crystal  symmetry  case  theory  remark  result
ordered Ge3.5Si2.5C  R3m, #160  neutral C interstitial (C(i)), 42-site supercell  GFN1-xTB (tight binding)  -  density of states within about 0.4 eV of the Fermi energy 0.184 states/eV per atom
Ni2AgTe3  P-3m1  S substituting for Te, 1 in 18  r²SCAN  -  density of states within about 0.4 eV of the Fermi energy 0.304 states/eV per atom
Nb2WTiO8  Cmmm, #65  -  r²SCAN+rVV10  -  density of states within about 0.4 eV of the Fermi energy 0.364 states/eV per atom
tantalum disilicide (TaSi2)  P3_112, #151  -  HSE06  -  density of states within about 0.4 eV of the Fermi energy 0.247 states/eV per atom
Au3SnSb2  I4/mmm, #139  neutral Au vacancy defect (Vac(Au)) (next to 2 Sb and 4 Sn), 30-site supercell  r²SCAN  -  density of states within about 0.4 eV of the Fermi energy 0.472 states/eV per atom
Zr2CuAs4  P-4m2, #115  neutral As vacancy defect (Vac(As)) (site 2 of 3), 28-site supercell  r²SCAN  -  density of states within about 0.4 eV of the Fermi energy 0.241 states/eV per atom
Sc10HfZrAg8  I4/mmm  -  BEEF-vdW  -  density of states within about 0.4 eV of the Fermi energy 1.167 states/eV per atom
SrSn2  P-3m1, #164  Zn atom occupying a Sn lattice site (Zn(Sn)), on 1 of 18 sublattice sites  GGA-PBEsol  -  density of states within about 0.4 eV of the Fermi energy 0.192 states/eV per atom
Pd5Si  Cmcm  neutral O interstitial, 36-atom cell  HISS  -  density of states within about 0.4 eV of the Fermi energy 0.408 states/eV per atom
Cr3Ir  Pm-3n  Mg substituting for Ir, 25% Mg  r²SCAN  -  density of states within about 0.4 eV of the Fermi energy 1.109 states/eV per atom
La8RuIrPt2  P2/m, #10  neutral La vacancy defect (Vac(La)) (next to 1 Ir and 2 Pt), 24-site supercell  r²SCAN  -  density of states within about 0.4 eV of the Fermi energy 0.892 states/eV per atom
ZnNi2Se4  I4_1/amd, #141  -  r²SCAN+rVV10  -  density of states within about 0.4 eV of the Fermi energy 0.608 states/eV per atom
Hf2PdNi3Al2  P-4m2  neutral Pd-on-Ni antisite (site 1 of 3), 32-atom cell  HISS  -  density of states within about 0.4 eV of the Fermi energy 0.436 states/eV per atom
CuO  P42/mmc  Ge substituting for O, 12.5% Ge  GGA-PBEsol  -  density of states within about 0.4 eV of the Fermi energy 0.477 states/eV per atom
ScPd2Cu  P4/mmm, #123  Zn atom occupying a Cu lattice site (Zn(Cu)), on 1 of 8 sublattice sites  HSE12s  -  density of states within about 0.4 eV of the Fermi energy 0.317 states/eV per atom
TiHfCN  P4mm, #99  -  HSE06  -  density of states within about 0.4 eV of the Fermi energy 0.217 states/eV per atom
Ca3Mg7In4  P-1  Ba substituting for Ca (18-fold site), 1 in 6  HSE06  -  density of states within about 0.4 eV of the Fermi energy 0.391 states/eV per atom
Zr5AgIn4  P4/mmm, #123  Hg atom occupying an In lattice site (Hg(In)) (site 1 of 2), on 1 of 16 sublattice sites  SOGGA11  -  density of states within about 0.4 eV of the Fermi energy 0.688 states/eV per atom
Heusler MnCo2Si  Fm-3m  Nb substituting for Si, 1 in 8  GGA-PBEsol  -  density of states within about 0.4 eV of the Fermi energy 0.433 states/eV per atom; degree of spin polarisation around EF 43.66 %; net μ_spin per cell 40.97 Bohr magnetons; maximum local spin moment 3.026 Bohr magnetons
Ba2MgPd4Sb3  P-4m2  neutral C interstitial, 30-atom cell  GGA-PBEsol  -  density of states within about 0.4 eV of the Fermi energy 0.398 states/eV per atom
CrAl3  I4/mmm, #139  W atom occupying a Cr lattice site (W(Cr)), on 1 of 8 sublattice sites  LDA  -  density of states within about 0.4 eV of the Fermi energy 0.463 states/eV per atom; degree of spin polarisation around EF 1.67 %; net μ_spin per cell 0.832 Bohr magnetons; maximum local spin moment 1.841 Bohr magnetons
AuZn4Ga  P4/mmm  Si substituting for Ga, 1 in 4  HISS  -  density of states within about 0.4 eV of the Fermi energy 0.189 states/eV per atom
Ti2Sn2SSe7  P1  neutral Se vacancy (site 4 of 5), 36-atom cell  r²SCAN+D3(BJ)  -  density of states within about 0.4 eV of the Fermi energy 0.249 states/eV per atom
Ca2Pd3Si  R-3m  -  MS1  -  density of states within about 0.4 eV of the Fermi energy 0.346 states/eV per atom
Sc2Au2Zn3  C2/m, #12  neutral Zn interstitial (Zn(i)), 28-site supercell  GGA-PBEsol  -  density of states within about 0.4 eV of the Fermi energy 0.500 states/eV per atom
MnNi6Ga  P4/mmm, #123  Cu atom occupying a Ni lattice site (Cu(Ni)) (next to 4 Mn and 8 Ni), on 1 of 24 sublattice sites  r²SCAN  -  density of states within about 0.4 eV of the Fermi energy 0.626 states/eV per atom; degree of spin polarisation around EF -33.52 %; net μ_spin per cell 25.48 Bohr magnetons; maximum local spin moment 3.634 Bohr magnetons
TaWSe3Te  P3m1  neutral Se-on-Ta antisite (next to 6 Se), 36-atom cell  OFR2  doubtful: the cells may differ in a second way, such as a distortion that only some of them made, so their differences needn't come from the stated change  density of states within about 0.4 eV of the Fermi energy 0.245 states/eV per atom
Ca2Pd3AgSb4  P-4m2, #115  -  r²SCAN+SOC  -  density of states within about 0.4 eV of the Fermi energy 0.374 states/eV per atom
SrNb5O8  P4/m  neutral O vacancy (site 1 of 2), 28-atom cell  GGA-PBEsol  -  density of states within about 0.4 eV of the Fermi energy 0.283 states/eV per atom
Au3Cu13  Amm2  Ga substituting for Au (next to 2 Au and 10 Cu), 1 in 6  r²SCAN  -  density of states within about 0.4 eV of the Fermi energy 0.278 states/eV per atom
TiPt4Pd3Si8  Pm, #6  neutral Si vacancy defect (Vac(Si)) (site 2 of 8), 32-site supercell  HSE06  -  density of states within about 0.4 eV of the Fermi energy 0.268 states/eV per atom
Au4GeSb3  Pm-3m, #221  -  rMS-RPBEl  -  density of states within about 0.4 eV of the Fermi energy 0.453 states/eV per atom